Calculated properties

Q: What does DFT-PBEsol give for PbMgSnS3 (space group P3m1) (remark: doubtful: the gap is so narrow that the bands may be crossed or inverted)?
A: The calculated minimum direct energy gap is 0.359 eV.

Q: What does DFT-HSE06 give for CaTiPb2O6 (space group F-43m)?
A: The calculated minimum direct energy gap is 3.557 eV.

Q: What does DFT-r2SCAN give for InScN2 (space group Pmc21) (on the lattice of InGaN2)?
A: The calculated minimum direct energy gap is 3.039 eV.

Task: estimate the BLYP result for NaInHfF6 (space group P312).
Answer: calculated minimum direct energy gap 4.602 eV